{"formula": "AsH3 on unpassivated hexagonal La2O3(0001)", "case": "molecularly adsorbed at 0.83 per nm²", "xc": "r2SCAN+rVV10", "shortest adsorbate–surface As–La distance [Å]": 3.37, "largest Δr(As–H) upon adsorption [Å]": -0.004}